First-principles data

Calculations on SmFe10Si2 (#71) with r2SCAN yield a formation energy of -0.17 eV/atom.
With r2SCAN, we obtain for AgSbS2 (#62) a formation energy of -0.24 eV/atom. Measurements on AgSbS2 (phase not stated) find a formation enthalpy of -103 kJ/mol (298 K, EMF).
With r2SCAN, we obtain for SrFe4C3 (#123) a formation energy of 0.21 eV/atom.
With r2SCAN+U, we obtain for NbV2O6 (C2/m) a formation energy of -2.70 eV/atom.
With r2SCAN+U, we obtain for Sr2NiIrO6 (Fm-3m) a formation energy of -2.00 eV/atom.
Calculations on La2Si2Sb (#166) with r2SCAN yield a formation energy of -0.96 eV/atom.
Calculations on BeGa2GeN4 (#31) with r2SCAN yield a formation energy of -0.69 eV/atom.
Calculations on CdZn2BAs4 (I-42m) with r2SCAN+rVV10 yield a formation energy of 0.03 eV/atom.
With r2SCAN, we obtain for W5Si2 (#127) a formation energy of 0.00 eV/atom.
Calculations on Sr7Cu4Tc6O21 (C2/m) with r2SCAN+U yield a formation energy of -2.22 eV/atom.
With HSE06, we obtain for Li4MnSi2O7 (Cc) a formation energy of -2.54 eV/atom.
With r2SCAN, we obtain for Ti4Fe4Rh3Sn4 (#215) a formation energy of -0.43 eV/atom.